We ran r2SCAN meta-GGA on an O atom (bonded to 1 In, 2 Ga and 1 Zn; 2.58 Å from the defect) at an O vacancy holding one H (charge -1; as H on metal; the missing O was bonded to 1 In, 1 Ga and 1 Zn; nearest metals In at 1.5 Å, Ga at 1.6 Å, Ga at 2.6 Å, Ga at 3.5 Å and Ga at 3.6 Å) in InGaZnO4 (amorphous) (remark: not checked against measurements; a learned potential made the glass; the structure isn't a minimum in HSE06; metals trap two of the electrons, and in HSE06 such forms are almost never as stable as charge +1; without the cell's charged background, about 0.2 eV higher per unit of positive charge; with the core hole its sign may differ) and found that its initial-state O 1s core-level binding energy shift relative to the O average in the defect-free film is -0.28 eV and its defect-induced initial-state shift in the O 1s binding energy of the same atom is -0.21 eV.
When an O atom (bonded to 4 In; 3.59 Å from the defect) at an O vacancy holding one H (charge +1; as H on metal; the missing O was bonded to 4 In; nearest metals In at 2.0 Å, In at 2.3 Å, In at 2.6 Å, In at 2.7 Å and Ga at 3.4 Å) in amorphous 10:1:1 indium-gallium-zinc oxide is calculated with r2SCAN meta-GGA (remark: not checked against measurements; a learned potential made the glass; without the cell's charged background, about 0.2 eV higher per unit of positive charge; with the core hole its sign may differ), the initial-state O 1s core-level binding energy shift relative to the O average in the defect-free film is -0.22 eV and the defect-induced initial-state shift in the O 1s binding energy of the same atom is 0.02 eV.
We ran r2SCAN meta-GGA on an O atom (bonded to 1 In and 3 Zn; 3.19 Å from the defect) at an O vacancy holding two H (charge +2; as one H on metal and a hydroxyl; the missing O was bonded to 1 In and 3 Zn; nearest metals Zn at 1.9 Å, Zn at 1.9 Å, In at 2.4 Å, Zn at 2.5 Å and Zn at 3.0 Å) in indium zinc oxide (amorphous, 1 In per 3 Zn) (remark: not checked against measurements; a learned potential made the glass; without the cell's charged background, about 0.2 eV higher per unit of positive charge; with the core hole its sign may differ) and found that its initial-state O 1s core-level binding energy shift relative to the O average in the defect-free film is 0.55 eV and its defect-induced initial-state shift in the O 1s binding energy of the same atom is 0.44 eV.
We ran r2SCAN meta-GGA on an O atom (bonded to 2 In and 1 Ga; 3.28 Å from the defect) at an O vacancy (charge 0; the missing O was bonded to 3 In and 1 Zn; nearest metals In at 1.7 Å, In at 1.9 Å, Zn at 2.2 Å, In at 2.7 Å and In at 3.5 Å) in amorphous 5:1:3 indium-gallium-zinc oxide (remark: not checked against measurements; a learned potential made the glass; with the core hole its sign may differ) and found that its initial-state O 1s core-level binding energy shift relative to the O average in the defect-free film is -0.18 eV and its defect-induced initial-state shift in the O 1s binding energy of the same atom is -0.01 eV.